Calculated properties

We ran HISS on Zr_i in monoclinic zirconia (total magnetization (μB): 0 for q = 0, 1 for q = -1, metastable minimum for q = 0) (remark: a lower electronic state was found; one vibration describes it poorly; from an extrapolated curve; such barriers missed their lab check, and real ones can be far lower) and found that its classical electron-capture energy barrier from the crossing of the configuration-coordinate curves, initial charge 0 is 0.05 eV and its Marcus electron-capture barrier, q = 0 is 0.01 eV.
When the (H_i–O_i) defect complex in monoclinic hafnium oxide (total magnetization (μB): 1 for q = -2, 0 for q = -3, metastable minimum for q = -2) is calculated with HISS (remark: one charge is never the lowest (negative U); the pair isn't bound at some charges; the host also self-traps holes; from an extrapolated curve; such barriers missed their lab check, and real ones can be far lower), the classical hole-capture energy barrier from the crossing of the configuration-coordinate curves, initial charge -3 is 0.71 eV.
We ran DD-r2SCAN on the (Li_Ga–V_O) defect complex in β-gallium oxide (4 O around the Ga site (mean 1.84 Å) and 3 Ga around the O site (mean 1.91 Å), M = 2 μ_B for charge +2, 1 μ_B for charge +1) (remark: from an extrapolated curve; such barriers missed their lab check, and real ones can be far lower) and found that its classical electron-capture energy barrier from the crossing of the configuration-coordinate curves, initial charge +2 is 1.14 eV.
We ran r2SCAN on V_S in zinc-blende ZnS (space group F-43m) (net magnetization 0 μB (q = 0), 1 μB (q = -1)) (remark: such barriers missed their lab check, and real ones can be far lower) and found that its classical electron-capture energy barrier from the crossing of the configuration-coordinate curves, initial charge 0 is 0.10 eV and its classical hole-capture energy barrier from the crossing of the configuration-coordinate curves, initial charge -1 is 2.39 eV.
When the (Ti_In–V_In) defect complex in c-indium oxide (In sites: CN = 6 to O, d_avg = 2.18 Å, and CN = 6 to O, d_avg = 2.19 Å, M = 1 μB (q = -1), 0 μB (q = -2), metastable at q = -1) is calculated with r2SCAN (remark: one charge is never the lowest (negative U); such barriers missed their lab check, and real ones can be far lower), the classical electron-capture energy barrier from the crossing of the configuration-coordinate curves, initial charge -1 is 0.00 eV and the Marcus electron-capture barrier, q = -1 is 0.02 eV.
When the (C_Si–F_C) defect complex in 4H-silicon carbide (Si at the h site, C at the k site, total moment 0 μB for q = +3 and 1 μB for q = +2, metastable geometry for q = +3) is calculated with DD-r2SCAN (remark: such barriers missed their lab check, and real ones can be far lower), the classical hole-capture energy barrier from the crossing of the configuration-coordinate curves, initial charge +2 is 0.17 eV and the ΔEb for h⁺ capture (Marcus), initial charge state +2 is 0.20 eV.
We ran HSE06 on Mg_Sn in rutile tin dioxide (net magnetization 1 μB (q = -1), 0 μB (q = -2)) (remark: such barriers missed their lab check, and real ones can be far lower) and found that its classical electron-capture energy barrier from the crossing of the configuration-coordinate curves, initial charge -1 is 0.03 eV and its Marcus electron-capture barrier, q = -1 is 0.09 eV.
When Ir_Ti in antiferrodistortive strontium titanate (net magnetization 1 μB (q = 0), 0 μB (q = -1)) is calculated with HSE06 (remark: the carrier changes its orbital on the way; depends on the cell's size; may include a distortion of the host itself; such barriers missed their lab check, and real ones can be far lower), the classical electron-capture energy barrier from the crossing of the configuration-coordinate curves, initial charge 0 is 0.15 eV, the Marcus electron-capture barrier, q = 0 is 0.14 eV and the ΔEb for h⁺ capture (Marcus), initial charge state -1 is 0.36 eV.
We ran r2SCAN on the (Al_Si–Se_Si) defect complex in silicon (net magnetization 0 μB (q = +1), 1 μB (q = 0)) (remark: from an extrapolated curve; such barriers missed their lab check, and real ones can be far lower) and found that its classical electron-capture energy barrier from the crossing of the configuration-coordinate curves, initial charge +1 is 0.17 eV.
We ran r2SCAN on Co_Ga in gallium phosphide (net magnetization 2 μB (q = 0), 3 μB (q = -1)) (remark: depends on the cell's size; from an extrapolated curve; such barriers missed their lab check, and real ones can be far lower) and found that its classical hole-capture energy barrier from the crossing of the configuration-coordinate curves, initial charge -1 is 0.10 eV.
We ran DD-r2SCAN on Rh_Ti in rutile titanium dioxide (net magnetization 1 μB (q = 0), 0 μB (q = -1)) (remark: depends on the cell's size; such barriers missed their lab check, and real ones can be far lower) and found that its classical electron-capture energy barrier from the crossing of the configuration-coordinate curves, initial charge 0 is 0.91 eV and its Marcus electron-capture barrier, q = 0 is 0.87 eV.
When the (N_Ge–Sn_Ge) defect complex in germanium (net magnetization 0 μB (q = +1), 1 μB (q = 0)) is calculated with DD-r2SCAN (remark: depends on the cell's size; from an extrapolated curve; such barriers missed their lab check, and real ones can be far lower), the classical electron-capture energy barrier from the crossing of the configuration-coordinate curves, initial charge +1 is 2.00 eV.
We ran r2SCAN on Si on Al's site in alpha-Al2O3 (space group R-3c) (net spin 0 μB at charge -1 and 1 μB at charge -2) (remark: it has rearranged away from the named sites; from an extrapolated curve; such barriers missed their lab check, and real ones can be far lower) and found that its classical electron-capture energy barrier from the crossing of the configuration-coordinate curves, initial charge -1 is 0.54 eV, its Marcus electron-capture barrier, q = -1 is 0.46 eV and its ΔEb for h⁺ capture (Marcus), initial charge state -2 is 2.16 eV.
We ran DD-r2SCAN on Zn_Hf in hafnon (hafnium silicate) (net magnetization 2 μB (q = +2), 1 μB (q = +1)) (remark: the same atoms are lower as another defect; from an extrapolated curve; such barriers missed their lab check, and real ones can be far lower) and found that its classical hole-capture energy barrier from the crossing of the configuration-coordinate curves, initial charge +1 is 0.04 eV and its ΔEb for h⁺ capture (Marcus), initial charge state +1 is 0.06 eV.
When C_i in gallium arsenide (total magnetization (μB): 1 for q = +1, 2 for q = 0, metastable minimum for q = +1) is calculated with r2SCAN (remark: the spin is unsure; such barriers missed their lab check, and real ones can be far lower), the classical electron-capture energy barrier from the crossing of the configuration-coordinate curves, initial charge +1 is 0.89 eV, the Marcus electron-capture barrier, q = +1 is 1.41 eV, the classical hole-capture energy barrier from the crossing of the configuration-coordinate curves, initial charge 0 is 0.01 eV and the ΔEb for h⁺ capture (Marcus), initial charge state 0 is 0.01 eV.
When As on N's site next to interstitial N in wurtzite GaN (space group P63mc) (net spin 0 μB at charge +3 and 1 μB at charge +2) is calculated with r2SCAN (remark: it has rearranged away from the named sites; one charge is never the lowest (negative U); one vibration describes it poorly; from an extrapolated curve; such barriers missed their lab check, and real ones can be far lower), the classical electron-capture energy barrier from the crossing of the configuration-coordinate curves, initial charge +3 is 0.03 eV, the Marcus electron-capture barrier, q = +3 is 0.00 eV and the ΔEb for h⁺ capture (Marcus), initial charge state +2 is 0.07 eV.